A surface Mo atom (bonded to 2 O and 10 Mo, and to C of the adsorbate; 1.1 Å below the adsorbate-free surface's top heavy atom; one of 2 alike) beside intact adsorbed tricarbonyl(2,3-dimethylbutadiene)ruthenium on Mo(110), with half a layer of O in threefold hollows (2×1) (coverage 0.89 per nm²) was studied in r2SCAN on r2SCAN+rVV10 geometries (remark: at best metastable, as a reacted form is lower), where its Bader atomic charge q(Mo) in the electronic ground state equals 0.72 e, its Bader charge of Mo with the core hole (hole charge included) equals 0.25 e and its difference between the highest and lowest initial-state Mo 3d5/2 shifts of like atoms equals 0.05 eV.